1. baddeleyite-type hafnium(IV) oxide, W incorporated on the Hf sublattice (W_Hf), total spin moment of 0 μB in the +2 charge state and 1 μB in the +1 charge state: HISS (remark: the host also self-traps holes; such barriers missed their lab check, and real ones can be far lower) classical hole-capture energy barrier from the crossing of the configuration-coordinate curves, initial charge +1 1.34 eV, Marcus activation energy for hole capture by the defect in charge state +1 1.13 eV
2. intermediate in the aqueous cleavage of the Si-F bond of Si(OSiH3)(OH)2-F (a cluster model of fluorinated SiO2) by OH⁻, 3 further explicit waters, etchant at 1 mol/L, associative path; at this point: adduct: ωB97M-V/SMD//B3LYP-D4 bond order (Wiberg) of the Si–F linkage to the departing fragment 0.49, IAO charge on the central Si atom 1.90 e, IAO atomic charge on the departing F atom -0.66 e
3. prereaction complex for the ligand exchange RhF6(g) + AlH3(g) → RhHF5(g) + AlH2F(g), spin quartet: ωB97X-D3(BJ) r(Rh–F) of the scissile bond 2.18 Å, MBO(Rh–F) for the bond broken during the reaction 0.28, r(Al–H) of the scissile bond 1.79 Å, MBO(Al–H) for the bond broken during the reaction 0.53, separation of the rhodium and hydrogen atoms between which the reaction forms a bond 4.14 Å, Mayer bond order (MBO) of the Rh–H bond created during the reaction 0.00
4. the gas-phase dissociation BH(OH2) → B(OH2) + H: r2SCAN-D4//ωB97X-D3(BJ) (remark: not checked against measurements; a structure keeps a stray imaginary mode; the neutral has a lower form) BDE(0 K) 3.45 eV
5. Ba5Ga5Sn in P-6m2, r2SCAN-optimized geometry: r2SCAN + SOC Fermi velocity averaged over the Fermi surface 4.74 ×10⁵ m/s
6. hafnium zirconate in Pc, N–Si complex (N_O–Si_Hf), polar orthorhombic phase, Hf and Zr in alternate (001) planes, charge -1, on the O site with 2 Hf at 2.12 to 2.24 Å and 2 Zr at 2.15 to 2.26 Å, atom: Si with 3 O at 1.64 to 1.74 Å, 1 N at 1.67 Å and 2 Zr at 2.93 to 2.94 Å, part of the defect: r2SCAN ground-state Bader charge of Si 3.12 e
7. CHCCH* → CHC* + CH* on Ni/Si-terminated NiSi(111) with 10.4 Si/nm² preadsorbed, in-plane cell area 1.16 nm²: harmonic transition-state theory on r2SCAN+rVV10//rev-vdW-DF2 (remark: the same calculation in rev-vdW-DF2 missed its lab check on clean surfaces' barriers; the surface itself rearranges) 200 °C forward rate constant, log10(k/s⁻¹) -9.5, 300 °C forward rate constant, log10(k/s⁻¹) -5.4, 400 °C forward rate constant, log10(k/s⁻¹) -2.6, log10 of the backward rate constant in site⁻¹ s⁻¹ at 300 °C and unit coverages -9.6
8. α-cristobalite SiO2(101) terminated by 4.9 non-geminal single silanol groups per nm², reaction Hf-O-H* + AlMe3 → Hf-O-AlMe2* + CH4 (next cycle's ligand exchange; following O-H* + HfCl4 → O-HfCl3* + HCl and then O-HfCl3* + H2O → O-HfCl2(OH)* + HCl and then O-HfCl2(OH)* + H2O → O-HfCl(OH)2* + HCl and then O-HfCl(OH)2* + H2O → O-Hf(OH)3* + HCl; the grafted Hf is bonded to one O and one OH of the surface), A = 1.63 nm² per surface cell: r2SCAN+rVV10 d_Al-O (new bond, final state) 1.76 Å
9. reaction CH2C* → CH2* + C* on Si-terminated HfSi(210) (axes b < c < a): harmonic transition-state theory on optB88-vdW//rev-vdW-DF2 (remark: the same calculation in rev-vdW-DF2 missed its lab check on barriers) 200 °C forward rate constant, log10(k/s⁻¹) -8.2, 300 °C forward rate constant, log10(k/s⁻¹) -4.5, 400 °C forward rate constant, log10(k/s⁻¹) -1.9
10. ZnO(10-10) (wurtzite, P6_3mc, bare surface), ligand transfer O* + SF4 → O-SF3* + F*, which hands F to a top Zn atom (originally bonded to 3 O), surface area of 1.34 nm² per cell: ωB97M-V//r2SCAN+rVV10 (remark: not checked against measurements) energy of adsorption before the reaction step (negative if bound) -1.30 eV, energy change from the separated reactants to the product -1.47 eV
11. titanium disilicide in Fddd, Hf incorporated on the Ti sublattice (Hf_Ti), a < b < c axis setting: r2SCAN (remark: not checked against measurements) formation energy above that of the most favorable Hf site, at the Ti-rich extreme where the formation energy of a native defect falls to zero 0.00 eV, formation energy above that of the most favorable Hf site, at the Si-rich extreme where the formation energy of a native defect falls to zero 0.00 eV, E_f − E_f,min for Hf sites at mid-range chemical potentials 0.00 eV
12. gaseous Ir(MeCp)(chd), name: (1,3-cyclohexadiene)(methylcyclopentadienyl)iridium: binary-encounter-Bethe (BEB) theory on Hartree-Fock orbitals with an ωB97M-V threshold (remark: not checked against measurements; Hartree-Fock's electronic state may differ from DFT's) total EI cross section (50 eV) 31.9 Å², total EI cross section (70 eV) 33.6 Å², total EI cross section (100 eV) 32.7 Å², total EI cross section (200 eV) 25.9 Å², total EI cross section (500 eV) 15.2 Å², total EI cross section (1000 eV) 9.23 Å²
13. dissociation of gas-phase CrO(OH)⁺ into Cr(OH)⁺ and O: ωB97M-V//ωB97X-D3(BJ) (remark: not checked against measurements; unsure, as CCSD(T) disagrees) D(0 K) 3.83 eV
14. Hf0.5Zr0.5O2:Si (Pca2₁, Si on 6.25% of cation sites), film orientation (111), biaxial strain 0%, one Hf15Zr15Si2O64 SQS, switching path: uniform, via tetragonal: HSE06 on r2SCAN+rVV10 geometries (remark: not checked against measurements; the tetragonal structure is distorted) energy barrier to polarisation reversal, ΔEb 20.4 meV per formula unit
15. (100) slab of the tetragonal P42/nmc polymorph of Hf0.5Zr0.5O2 between short-circuited Mo(110) capacitor plates, 8 cation planes thick, ordered alloy, clamped to the polar phase's lattice, pseudocubic indices, fourfold axis in the plane along the polar phase's long axis, bcc Mo strained to fit the film, abrupt single-domain model: PBEsol with a finer k-mesh on r2SCAN+rVV10 geometries (remark: the same calculation in HSE06 missed its lab check) mean electron SBH of the two contacts 0.95 eV, (Φp,top + Φp,bottom)/2 3.25 eV
16. complex-formation equilibrium Ce(C2O4)(H2O)6⁺ + C2O4²⁻ = Ce(C2O4)2(H2O)4⁻ + 2 H2O in aqueous medium, ligand, in any protonation state: oxalate: r2SCAN-D4/SMD//B3LYP-D4 with 12 explicit outer waters (remark: the same calculation in ωB97M-V/SMD missed its lab check; the method's mean absolute error on like measurements is 1.9 log units; Ce's f orbital was held fixed, which can move it by several kJ/mol) log stability constant (log₁₀ K) at 25 °C 3.4
17. cubic BAs in F-43m, interstitial Si, with the pure elements as reservoirs: HSE06 (remark: a lower state may be missing; not checked against measurements) defect formation energy E^f for a mid-gap Fermi level 7.94 eV, defect charge state q (EF at midgap) 0.00 e, E_form at the VBM (q = +2) 6.15 eV, E_form at the VBM (q = 0) 7.94 eV, E_form at the VBM (q = -1) 9.46 eV
18. (Y, Ga)-codoped ZrO2 in the antipolar Pbca structure (3.12% and 3.12% cation substitution, respectively, with compensating vacancies at 1.56% of O sites), no applied stress, one SQS realization with cell contents Zr30YGaO63: LDA (remark: not checked against measurements) short lattice constant of the pseudocubic cell 4.993 Å, intermediate pseudocubic lattice constant 5.042 Å, longest pseudocubic axis 5.204 Å
19. ZrO2 in the polar orthorhombic Pca2_1 phase, (011)-oriented film, 0% biaxial strain: r2SCAN+rVV10 mean Z* of Zr 5.38 e, mean Z* of O -2.69 e
20. amorphous InGaZnO4 generated with a cooling rate of 3 K/ps, O atom (bonded to 1 In and 2 Zn at 1.87 to 2.09 Å), defect-free, melt-quenched sample 5: r2SCAN (remark: such values missed their lab check; a learned potential made the glass) ¹⁷O C_Q 4.89 MHz, asymmetry parameter of the nuclear quadrupole interaction 0.10
21. bare Mo(110), intact adsorbed Pt(MeCp)Me3, coverage 0.89 per nm²: r2SCAN on r2SCAN+rVV10 geometries (remark: partly dissociated, with a bond stretched by over 18%) work function (WF) of the surface with the adsorbed species 3.87 eV
22. β-Mo2N(001) surface reaction NH3(ad) + O(ad) → NH2(ad) + OH(ad) (Mo/N termination): harmonic transition-state theory on RPBE//rev-vdW-DF2 (remark: the program warned about an electronic state; a lower minimum lies just before the saddle) lg(kf/s⁻¹) at 200 °C, site-normalised, unit coverages 10.4, lg(kf/s⁻¹) at 300 °C, site-normalised, unit coverages 10.7, lg(kf/s⁻¹) at 400 °C, site-normalised, unit coverages 10.8
23. monoclinic (P21/c) ZrO2 with Gd on 12.5% of cation sites and F on 6.25% of anion sites, no applied stress, one SQS realization with cell contents Zr28Gd4O60F4: LDA (remark: not checked against measurements) short lattice constant of the pseudocubic cell 5.155 Å, intermediate pseudocubic lattice constant 5.205 Å, longest pseudocubic axis 5.294 Å
24. bond scission of adsorbed BBB that gives B2* and B* on rhodium (211): harmonic transition-state theory on rev-vdW-DF2 (remark: this method missed its lab check on barriers; the saddle has no imaginary mode on a rigid slab) log10 of the backward rate constant in site⁻¹ s⁻¹ at 300 °C and unit coverages 8.3